HSE06 hybrid DFT gives a neutral missing palladium atom (v_Pd) (11-fold site) in PtPd5As [P4/mmm] (periodic cell with 28 atoms) a density of states within about 0.4 eV of the Fermi energy of 0.464 states/eV per atom.

GGA-PBEsol predicts that a neutral missing carbon atom (Va_C) (next to 2 Nb, 3 Ta and 1 V) in Ta3NbV2C3 [Cm] (periodic cell with 27 atoms) has a density of states within about 0.4 eV of the Fermi energy of 0.573 states/eV per atom.